First-principles data

indium antimonide, Sc dopant on an In site (ScIn), 1 out of 16 by DFT (PBEsol) -> substitutional energy -0.43 eV
triclinic In3Ga3P4As2 (P1), Si dopant on an As site (SiAs) (site 1 of 2), 1 out of 6 by MACE-MPA-0 (machine-learned potential) -> substitutional energy 1.15 eV
monoclinic Pb3Cd5S6Te2 (Cm), P dopant on a S site (PS) (site 2 of 6), 1 out of 12 by DFT (PBEsol) -> substitutional energy 1.93 eV
tetragonal Ag2Zn2Sn (P4/mbm), Au dopant on a Zn site (AuZn), 1 out of 12 by BEEF-vdW (remark: doubtful: it includes the strain energy of another functional's geometry) -> substitutional energy -0.43 eV
fct CoPt, Sn dopant on a Pt site (SnPt), 1 out of 16 by DFT (PBEsol) -> substitutional energy 0.11 eV
orthorhombic RuNiCu2Al4 (Amm2), Cd dopant on an Al site (CdAl) (site 1 of 2), 1 out of 16 by HSE06 hybrid DFT (remark: doubtful: it includes the strain energy of another functional's geometry) -> substitutional energy 1.43 eV
Li8Rh4AlGa3 (P-43m), Hg substituting for Ga, 1 in 6 by DFT (PBEsol) -> substitutional energy 0.86 eV
A15 Nb3Pt (Pm-3n), Sr dopant on a Nb site (SrNb), 1 out of 24 by r2SCAN meta-GGA -> substitutional energy 3.18 eV